When Nb$_{\mathrm{Si}}$ in zircon-type HfSiO$_4$ is calculated with DD-RSH-CAM (remark: this method missed its lab check on levels), the no-phonon line energy for hole trapping by the defect in charge state 0 is 5.72 eV, the reorganisation energy λ for hole capture by a centre of charge 0 is 1.33 eV, the average phonon energy ⟨ħω⟩ for hole trapping at a defect of charge 0 is 88 meV, the lower limit of the Huang-Rhys parameter for hole capture at q = 0 is 15.2, the classical NMP hole-capture barrier (initial charge state 0) is 3.63 eV and the emission peak energy for radiative hole capture in charge state 0 is 4.39 eV.
We ran DD-RSH-CAM on Cu$_{\mathrm{i}}$ in orthorhombic Si$_2$CN$_4$ (Aea2, #41) (remark: a lower state may be missing; a charge may not be stable; this method missed its lab check on levels) and found that its no-phonon line energy for hole trapping by the defect in charge state 0 is 5.21 eV, its reorganisation energy λ for hole capture by a centre of charge 0 is 2.47 eV, its average phonon energy ⟨ħω⟩ for hole trapping at a defect of charge 0 is 92 meV, its classical NMP hole-capture barrier (initial charge state 0) is 0.76 eV, its emission peak energy for radiative hole capture in charge state 0 is 2.75 eV and its PL band width W(300 K) for hole capture by the 0 state is 1.15 eV.
When Ag$_{\mathrm{i}}$ in B-Nb$_2$O$_5$ (C2/c, #15) is calculated with DD-RSH-CAM (remark: a lower state may be missing; a charge may not be stable; this method missed its lab check on levels), the zero-phonon line (ZPL) for electron capture at q = +2 is 3.14 eV, the Franck–Condon shift for electron capture at charge +2 is 1.45 eV, the average phonon energy for electron capture in charge state +2 is 61 meV, the classical barrier for electron capture by multiphonon emission at a center of charge +2 is 0.50 eV, the E$_{em}$ (radiative e⁻ capture, initial charge +2) is 1.69 eV and the emission linewidth at 300 K for electron capture by the +2 charge state is 0.77 eV.
We ran HSE06 hybrid DFT on As$_{\mathrm{Mg}}$ in cubic MgZn$_7$Se$_8$ (F$\bar{4}$3m, #216) (an ordered alloy) and found that its no-phonon line energy for hole trapping by the defect in charge state 0 is 1.87 eV, its reorganisation energy λ for hole capture by a centre of charge 0 is 0.86 eV, its average phonon energy ⟨ħω⟩ for hole trapping at a defect of charge 0 is 13 meV, its lower limit of the Huang-Rhys parameter for hole capture at q = 0 is 66.5, its classical NMP hole-capture barrier (initial charge state 0) is 0.30 eV and its emission peak energy for radiative hole capture in charge state 0 is 1.01 eV.
When Ni$_{\mathrm{B}}$ in monoclinic Al$_7$BN$_8$ (Cm, #8) (an ordered alloy) is calculated with r2SCAN with HSE06 band edges (remark: this method missed its lab check on levels), the zero-phonon line (ZPL) for electron capture at q = 0 is 2.97 eV, the Franck–Condon shift for electron capture at charge 0 is 0.59 eV, the average phonon energy for electron capture in charge state 0 is 87 meV, the lower bound on the electron–phonon coupling strength (Huang–Rhys S) for electron capture at defect charge 0 is 6.8, the classical barrier for electron capture by multiphonon emission at a center of charge 0 is 2.38 eV and the emission linewidth at 300 K for electron capture by the 0 charge state is 0.55 eV.
When Pt on Al's site in zinc-blende AlP (F-43m) is calculated with HSE06 hybrid DFT, the no-phonon line energy for hole trapping by the defect in charge state -1 is 1.20 eV, the reorganisation energy λ for hole capture by a centre of charge -1 is 0.20 eV, the average phonon energy ⟨ħω⟩ for hole trapping at a defect of charge -1 is 44 meV, the lower limit of the Huang-Rhys parameter for hole capture at q = -1 is 4.6, the classical NMP hole-capture barrier (initial charge state -1) is 1.23 eV and the emission peak energy for radiative hole capture in charge state -1 is 1.00 eV.
We ran r2SCAN with HSE06 band edges on Ce on Hf's site in HfZrO4 (P21) (an ordered alloy) (remark: not checked against measurements) and found that its no-phonon line energy for hole trapping by the defect in charge state -1 is 3.70 eV, its reorganisation energy λ for hole capture by a centre of charge -1 is 0.87 eV, its average phonon energy ⟨ħω⟩ for hole trapping at a defect of charge -1 is 74 meV, its lower limit of the Huang-Rhys parameter for hole capture at q = -1 is 11.8, its classical NMP hole-capture barrier (initial charge state -1) is 2.29 eV and its PL band width W(300 K) for hole capture by the -1 state is 0.63 eV.
When a K-on-Zn substitution in MgZnO2 (Pmc21, orthorhombic) (ordered alloy) is calculated with HSE06 hybrid DFT (remark: not checked against measurements), the zero-phonon line (ZPL) for electron capture at q = 0 is 2.93 eV, the Franck–Condon shift for electron capture at charge 0 is 1.03 eV, the average phonon energy for electron capture in charge state 0 is 54 meV, the lower bound on the electron–phonon coupling strength (Huang–Rhys S) for electron capture at defect charge 0 is 19.1, the classical barrier for electron capture by multiphonon emission at a center of charge 0 is 0.88 eV and the E$_{em}$ (radiative e⁻ capture, initial charge 0) is 1.90 eV.
When Zr$_{\mathrm{In}}$ in tetragonal InAlP$_2$ (P$\bar{4}$m2, #115) is calculated with r2SCAN with HSE06 band edges + a polaron self-interaction correction (remark: this method missed its lab check on levels), the no-phonon line energy for hole trapping by the defect in charge state 0 is 1.43 eV, the reorganisation energy λ for hole capture by a centre of charge 0 is 0.15 eV, the average phonon energy ⟨ħω⟩ for hole trapping at a defect of charge 0 is 40 meV, the lower limit of the Huang-Rhys parameter for hole capture at q = 0 is 3.6, the classical NMP hole-capture barrier (initial charge state 0) is 2.80 eV and the PL band width W(300 K) for hole capture by the 0 state is 0.22 eV.
When Ge$_{\mathrm{Mg}}$ in cubic Mg$_3$CdTe$_4$ (P$\bar{4}$3m, #215) (an ordered alloy) is calculated with DD-RSH-CAM, the zero-phonon line (ZPL) for electron capture at q = +1 is 1.91 eV, the Franck–Condon shift for electron capture at charge +1 is 0.37 eV, the average phonon energy for electron capture in charge state +1 is 20 meV, the lower bound on the electron–phonon coupling strength (Huang–Rhys S) for electron capture at defect charge +1 is 19.1, the classical barrier for electron capture by multiphonon emission at a center of charge +1 is 1.59 eV and the E$_{em}$ (radiative e⁻ capture, initial charge +1) is 1.54 eV.
When Ru$_{\mathrm{Zn}}$ in cubic Zn$_4$SeS$_3$ (P$\bar{4}$3m, #215) (an ordered alloy) is calculated with r2SCAN with HSE06 band edges, the zero-phonon line (ZPL) for electron capture at q = +1 is 1.74 eV, the Franck–Condon shift for electron capture at charge +1 is 0.33 eV, the average phonon energy for electron capture in charge state +1 is 32 meV, the lower bound on the electron–phonon coupling strength (Huang–Rhys S) for electron capture at defect charge +1 is 10.5, the classical barrier for electron capture by multiphonon emission at a center of charge +1 is 1.49 eV and the emission linewidth at 300 K for electron capture by the +1 charge state is 0.33 eV.
When Ag on Dy's site in bixbyite Dy2O3 (on the 8a site with 6 O neighbours at a mean 2.28 Å) is calculated with DD-RSH-CAM, the zero-phonon line (ZPL) for electron capture at q = -1 is 3.43 eV, the Franck–Condon shift for electron capture at charge -1 is 1.46 eV, the average phonon energy for electron capture in charge state -1 is 57 meV, the lower bound on the electron–phonon coupling strength (Huang–Rhys S) for electron capture at defect charge -1 is 25.7, the classical barrier for electron capture by multiphonon emission at a center of charge -1 is 0.67 eV and the E$_{em}$ (radiative e⁻ capture, initial charge -1) is 1.98 eV.
When As$_{\mathrm{O}}$ in rhombohedral YOF (R$\bar{3}$m, #166) is calculated with HSE06 hybrid DFT (remark: a charge may not be stable; not checked against measurements), the no-phonon line energy for hole trapping by the defect in charge state -1 is 3.38 eV, the reorganisation energy λ for hole capture by a centre of charge -1 is 0.98 eV, the average phonon energy ⟨ħω⟩ for hole trapping at a defect of charge -1 is 51 meV, the lower limit of the Huang-Rhys parameter for hole capture at q = -1 is 19.2, the classical NMP hole-capture barrier (initial charge state -1) is 1.47 eV and the emission peak energy for radiative hole capture in charge state -1 is 2.40 eV.
We ran r2SCAN with HSE06 band edges on N$_{\mathrm{i}}$ in cubic La$_2$O$_3$ (Ia$\bar{3}$, #206) (remark: a lower state may be missing) and found that its no-phonon line energy for hole trapping by the defect in charge state -1 is 2.57 eV, its reorganisation energy λ for hole capture by a centre of charge -1 is 1.24 eV and its PL band width W(300 K) for hole capture by the -1 state is 0.70 eV.
We ran r2SCAN with HSE06 band edges on Ca$_{\mathrm{Te}}$ in paratellurite (TeO$_2$) and found that its zero-phonon line (ZPL) for electron capture at q = 0 is 2.69 eV, its Franck–Condon shift for electron capture at charge 0 is 1.50 eV, its average phonon energy for electron capture in charge state 0 is 57 meV, its lower bound on the electron–phonon coupling strength (Huang–Rhys S) for electron capture at defect charge 0 is 26.3, its classical barrier for electron capture by multiphonon emission at a center of charge 0 is 0.24 eV and its emission linewidth at 300 K for electron capture by the 0 charge state is 0.77 eV.
We ran r2SCAN+rVV10 with HSE06 band edges on As$_{\mathrm{Ge}}$ in triclinic Ge$_4$SeS$_3$ (P$\bar{1}$, #2) (an ordered alloy, on the 2i site with 2 S + 1 Se neighbours at a mean 2.47 Å) (remark: this method missed its lab check on levels) and found that its no-phonon line energy for hole trapping by the defect in charge state -1 is 0.82 eV.